- the third transition state in the aqueous cleavage of the Si-H bond of Si(CH3)3-H (a cluster model of hydrogen-rich SiC or SiCO) by OH⁻, 3 further explicit waters, etchant at 1 mol/L, associative path; at this point: H transfer: ωB97M-V/SMD//B3LYP-D4 intrinsic atomic orbital charge on the central Si 1.57 e, intrinsic atomic orbital charge on the leaving H -0.53 e